Computed values

With r2SCAN+rVV10, we obtain for Cs3NbSe2S2 (space group Fmm2) a volume of 38.0 Å³ per atom.

Calculations on orthorhombic TiCu₂ (space group #63) with r²SCAN yield a calculated band gap of 0.00 eV.